Calculated properties

At the PBEsol ΔSCF on r2SCAN+rVV10 geometries level, a Cl atom (bonded to Hf) of intact adsorbed HfCl4 on clean m-HfO2(-111) (coverage 0.76 × 10¹⁴ cm⁻²) (remark: its lab check passed, but had no case like this; partly dissociated, with a bond stretched by over 18%) shows a core-level Cl 2p3/2 binding energy (from the vacuum level of the adsorbate-free surface, calibrated to one measured line) of 203.84 eV.
At the r2SCAN ΔSCF on r2SCAN+rVV10 geometries level, a Cl atom (bonded to Hf) of intact adsorbed HfCl4 on clean amorphous InGaZnO4 (coverage 0.86 × 10¹⁴ cm⁻²) (remark: its lab check passed, but had no case like this; one small patch, and a learned potential made the glass) shows a core-level Cl 2p3/2 binding energy (from the vacuum level of the adsorbate-free surface, calibrated to one measured line) of 204.26 eV.
According to PBEsol ΔSCF on r2SCAN+rVV10 geometries, a Cl atom (bonded to Mo, and to Al of the surface; one of 2 alike) of intact adsorbed MoO2Cl2 on bare Al(111) (coverage 0.91 per nm²) (remark: its lab check passed, but had no case like this; partly dissociated, with a bond stretched by over 18%; at best metastable, as a reacted form is lower) has a core-level Cl 2p3/2 binding energy (from the Fermi level, calibrated to one measured line) of 198.66 eV.
According to PBEsol ΔSCF on r2SCAN+rVV10 geometries, a Cl atom (bonded to Si, and to Ir of the surface; Cl-Si 2.18 Å, Cl-surface Ir 2.49 Å) of intact adsorbed SiHCl3 on bare Ir(111) (coverage 0.98 per nm²) (remark: its lab check passed, but had no case like this; partly dissociated, with a bond stretched by over 18%; at best metastable, as a reacted form is lower) has a core-level Cl 2p3/2 binding energy (from the Fermi level, calibrated to one measured line) of 198.98 eV.
At the HSE06 ΔSCF on r2SCAN+rVV10 geometries level, a Cl atom (bonded to Hf; accepting an H bond from O; Cl-Hf 2.50 Å) of intact adsorbed HfCl4 on a-Al2O3 functionalized with OH at 7.2 groups/nm² (coverage 0.90 × 10¹⁴ cm⁻²) (remark: its lab check passed, but had no case like this; one small patch, and a learned potential made the glass; the surface is metastable, as it has a lower form; a bond of the surface opens) shows a core-level Cl 2p3/2 binding energy (from the vacuum level of the adsorbate-free surface, calibrated to one measured line) of 203.46 eV.
At the HSE06 ΔSCF on r2SCAN+rVV10 geometries level, a Cl atom (in Cl2H2NZr; bonded to Zr; accepting an H bond from N; Cl-Zr 2.52 Å) of the adsorbed product of the step N-ZrCl3* + NH3 → N-ZrCl2(NH2)* + HCl (earlier: ZrCl4 binds at N-H and loses Cl as HCl) on β-Si3N4 (0001) facet functionalized with NH2 at 6.0/nm² and NH at 6.0/nm² (coverage 0.67 × 10¹⁴ cm⁻²) (remark: its lab check passed, but had no case like this; the product may have lower forms) shows a core-level Cl 2p3/2 binding energy (from the vacuum level of the adsorbate-free surface, calibrated to one measured line) of 201.89 eV.
According to PBEsol ΔSCF on r2SCAN+rVV10 geometries, a Cl atom (in Cl2Si; bonded to Si, and to Rh of the surface) of reacted SiH2Cl2 (split into Cl2Si (on Rh) and 2 × H (on Rh)) on bare Rh(111) (coverage 1.01 per nm²) (remark: its lab check passed, but had no case like this; other products may be lower) has a core-level Cl 2p3/2 binding energy (from the Fermi level, calibrated to one measured line) of 198.82 eV.
According to PBEsol ΔSCF on r2SCAN+rVV10 geometries, a Cl atom (in CH3AlCl; bonded to Al; accepting an H bond from O) of reacted AlMe2Cl (split into CH3AlCl (on O) and CH3 (on Si)) on surface of dried amorphous SiO2, with exposed Si atoms under strain and 1.4 free OH per square nanometre (coverage 0.69 × 10¹⁴ cm⁻²) (remark: its lab check passed, but had no case like this; one small patch, and a learned potential made the glass; the surface is metastable, as it has a lower form; other products may be lower) has a core-level Cl 2p3/2 binding energy (from the vacuum level of the adsorbate-free surface, calibrated to one measured line) of 205.58 eV.